Computed values

PBEsol run on HfTi2Fe6Sn3 (space group Immm) finished: polycrystalline longitudinal sound velocity = 6.052 km/s, shear sound speed (polycrystalline) = 3.457 km/s, Debye temperature (elastic) = 478.7 K
PBEsol run on LaCu4In (space group F-43m) finished: polycrystalline longitudinal sound velocity = 4.331 km/s, shear sound speed (polycrystalline) = 2.209 km/s, Debye temperature (elastic) = 291.3 K
PBEsol run on CaTiCu2 (space group P4/mmm) finished: polycrystalline longitudinal sound velocity = 4.901 km/s, shear sound speed (polycrystalline) = 2.588 km/s, Debye temperature (elastic) = 334.1 K
PBEsol run on Ti2ZrC (space group C2/m) finished: polycrystalline longitudinal sound velocity = 5.901 km/s, shear sound speed (polycrystalline) = 3.034 km/s, Debye temperature (elastic) = 408.6 K
PET-MAD-S 1.6 (machine-learned potential) run on ScIrRh6 (space group Fm-3m) finished: polycrystalline longitudinal sound velocity = 5.738 km/s, shear sound speed (polycrystalline) = 3.240 km/s, Debye temperature (elastic) = 443.6 K
PBEsol run on Ba2MgS2BrCl (space group I4mm) finished: polycrystalline longitudinal sound velocity = 3.940 km/s, shear sound speed (polycrystalline) = 2.070 km/s, Debye temperature (elastic) = 227.9 K
r2SCAN run on SrCa2In3Bi6 (space group C2/m) finished: polycrystalline longitudinal sound velocity = 2.698 km/s, shear sound speed (polycrystalline) = 1.280 km/s, Debye temperature (elastic) = 137.8 K
PBEsol run on CaMg2PdPt (space group Cmcm) finished: polycrystalline longitudinal sound velocity = 4.058 km/s, shear sound speed (polycrystalline) = 1.956 km/s, Debye temperature (elastic) = 240.0 K
MACE-MPA-0 (machine-learned potential) run on TiNbTa4 (space group F-43m) finished: polycrystalline longitudinal sound velocity = 4.420 km/s, shear sound speed (polycrystalline) = 2.060 km/s, Debye temperature (elastic) = 257.9 K
PET-OMAD-S (machine-learned potential) run on HfTa3CN3 (space group Pm-3m) finished: polycrystalline longitudinal sound velocity = 5.824 km/s, shear sound speed (polycrystalline) = 3.185 km/s, Debye temperature (elastic) = 478.9 K
MACE-MPA-0 (machine-learned potential) run on Pd7Ni (space group Fm-3m) finished: polycrystalline longitudinal sound velocity = 4.468 km/s, shear sound speed (polycrystalline) = 2.205 km/s, Debye temperature (elastic) = 299.1 K
PBEsol run on Sc2Cu3RhSi4 (space group C222) finished: polycrystalline longitudinal sound velocity = 6.276 km/s, shear sound speed (polycrystalline) = 3.263 km/s, Debye temperature (elastic) = 445.5 K
PBEsol run on CuInSb (space group P21/m) finished: polycrystalline longitudinal sound velocity = 3.094 km/s, shear sound speed (polycrystalline) = 1.264 km/s, Debye temperature (elastic) = 153.3 K
HSE06 run on SrCaPt2Ge2Si4 (space group Amm2) finished: polycrystalline longitudinal sound velocity = 4.908 km/s, shear sound speed (polycrystalline) = 2.626 km/s, Debye temperature (elastic) = 328.9 K
PBEsol run on RbCu2AgTeSe (space group Cm) finished: polycrystalline longitudinal sound velocity = 2.403 km/s, shear sound speed (polycrystalline) = 1.367 km/s, Debye temperature (elastic) = 146.3 K
PBEsol run on Ti3TaIr2 (space group Cmmm) finished: polycrystalline longitudinal sound velocity = 5.125 km/s, shear sound speed (polycrystalline) = 2.685 km/s, Debye temperature (elastic) = 361.9 K